compound; system; functional; remark; ΔΔE_ads vs. clean surface (positive = weaker binding) [eV]
HCOOH adsorbed on Ru(10-15) precovered with 8.9 O per nm²; 1.35 nm² cell; RPBE//rev-vdW-DF2; "the same calculation in rev-vdW-DF2 missed its lab check on clean surfaces; an adsorbed state may be short-lived; the search may have missed a lower arrangement of the layer"; 0.27
CH₃OH/Rh(211) (methylcyclopentadienyl precoverage 1.7 nm⁻²); 1.78 nm² cell; rev-vdW-DF2; "this method missed its lab check on clean surfaces; the layer has a lower arrangement that the search missed; the clean surface's cell may differ in width"; 0.02